Simulation summary

When FeClF [#131] is calculated with r2SCAN+U shifted to the HSE06 gap, the refractive index at long wavelengths is 1.76, the electronic permittivity is 3.11, the refractive index at 589 nm is 1.79, the birefringence at long wavelengths is 0.024, the birefringence at 589 nm is 0.025 and the Abbe number is 39.
We ran HSE06 on C9H9N3O5 [P-1] and found that its calculated least direct gap is 3.24 eV and its calculated band gap with spin-orbit coupling is 3.24 eV.
When C6H8O4Zn [#13] is calculated with r2SCAN+rVV10 shifted to the HSE06 gap, the onset of direct absorption at 1 per μm is 7.15 eV, the calculated onset above band gap is 0.28 eV, the onset of direct absorption at 10 per μm is 7.35 eV, the direct absorption at 589 nm is 0.00 per μm and the efficiency of an ideal solar cell 0.5 μm thick by direct absorption is 0.0 %.
When RhY2B6 [#55] is calculated with r²SCAN, the calculated band gap is 0.00 eV.